Compound & Case & Theory & Remark & Defect effective U parameter centered on charge state 0 [eV] \\
\hline
interstitial C near the SiO$_{2}$/4H-SiC interfaces on both polar faces (model 3) & SiO$_{2}$/4H-SiC interface #2 (C-face, (000$\bar{1}$)), 5.0 Å on the amorphous SiO$_{2}$ side, neighbours 1 O + 1 Si for q = +2 and 1 O + 2 Si for q = -2 & r²SCAN & one site in one model; includes a wider rearrangement of the stack; the same calculation in HSE06 missed its lab check & 3.36 \\